* Ta2Pd (space group I4/mmm): PET-OMat-S (machine-learned potential) average volume per atom 17.1 Å³/atom